Simulation summary

r²SCAN gives Y4CoAl in C2/c an average QTAIM charge of Y of 1.14 e, an average QTAIM charge of Co of -2.29 e and an average QTAIM charge of Al of -2.28 e. r2SCAN+rVV10 shifted to the HSE06 gap gives C10H14S2 in C2/c a principal refractive index at 589 nm (axis inclined 32° to c) of 1.69, a refractive index at 589 nm in a direction 12° from the a axis of 1.82 and an index of refraction along b at a wavelength of 589 nm of 1.90. r²SCAN gives Ba2Pt4Sn3Bi in P-4m2 an optical reflectivity R at 450 nm of 40 %, an optical reflectivity R at 550 nm of 58 %, an optical reflectivity R at 633 nm of 64 % and an optical reflectivity R at 650 nm of 64 %. r2SCAN+rVV10 gives Ca2CdSbP in Cmc21 a 3p orbital population per P atom (occupied states) of 4.8 and an occupied P 3p band centre relative to the VBM of -2.47 eV. r²SCAN predicts that V2CrGe6 in C222 has an electronic density of states at the Fermi level N(E_F) of 0.23 per eV per atom. r²SCAN gives Cs2PdAuO4 in Amm2 a computed smallest direct band-gap energy E_g,dir of 0.14 eV and a computed E_g^SOC of 0.11 eV. r²SCAN predicts that InGaSn in I4mm has a real part of the relative permittivity at 633 nm of -47 and an imaginary part of the relative permittivity at 633 nm of 21. r²SCAN gives LaCu3Se3 in R-3 a Pugh ratio (K/G) of 3.51, a longitudinal speed of sound of 3.74 km/s, a transverse acoustic velocity of 1.70 km/s, a Debye velocity of 1.91 km/s, a θ_D of 206 K and a κ_L,min of 0.52 W/mK. r2SCAN+rVV10 predicts that BiSbTe3 in P2/m has an elastic stiffness C44 of 20.0 GPa, an elastic stiffness C55 of 18.8 GPa, an elastic stiffness C66 of 26.9 GPa, an elastic stiffness C15 of 9.5 GPa, an elastic stiffness C25 of -10.2 GPa and an elastic stiffness C35 of -0.6 GPa. r2SCAN+U gives GaCrIrO6 in P42nm an unsigned quadrupole coupling constant (QCC) of Cr of 10.2 MHz and a maximum chromium nuclear quadrupole resonance (NQR) frequency of 5.65 MHz. r2SCAN+rVV10 gives KTl2SbBr6 in R3 a nearest-neighbour bond length d(Sb–Br) of 2.78 angstrom, a nearest-neighbour bond length d(K–Br) of 3.13 angstrom and a nearest-neighbour bond length d(Tl–Br) of 3.30 angstrom. r2SCAN+rVV10 predicts that Sn6TeSe5 in C2/m has an average QTAIM charge of Sn of 0.87 e, an average QTAIM charge of Te of -0.70 e and an average QTAIM charge of Se of -0.91 e.